DFT results

InAl2Sb3 in Cc by DFT-HSE06 => volume 31.1 Å³/atom
TaRuRh<sub>2</sub> in Cmcm, orthorhombic by MACE-MPA-0 (machine-learned potential) => volume 14.8 Å³/atom
ordered ZrRhSb<sub>0.5</sub>As<sub>0.5</sub> in P-4m2, tetragonal by DFT-r2SCAN => volume 19.8 Å³/atom
TaTi<sub>2</sub>WMo<sub>2</sub> in P4/mmm, tetragonal by optB88-vdW => volume 16.2 Å³/atom
Fe<sub>5</sub>AlSi<sub>4</sub> in P4/mmm, tetragonal by DFT-PBEsol => volume 10.4 Å³/atom
AgCdGaTeSe<sub>2</sub> in Cc, monoclinic by DFT-HSE06 => volume 28.2 Å³/atom
LiRhS<sub>2</sub> in P-3m1, trigonal by SOGGA => volume 15.1 Å³/atom
InGa<sub>3</sub>Al<sub>2</sub>As<sub>2</sub>Sb<sub>4</sub> in P1, triclinic by DFT-r2SCAN => volume 27.8 Å³/atom